First-principles data

r²SCAN+rVV10 predicts that Be2GeSiN4 (Pc) has a change of the mean refractive index with pressure of -1.10 10⁻³ per GPa, a largest stress-optic coefficient of 2.40 per TPa, a largest acousto-optic figure of merit for longitudinal sound of 0.56 10⁻¹⁵ s³/kg and a largest Brillouin figure n⁷p²/ρv of 2.8 10⁻⁹ m² s/kg.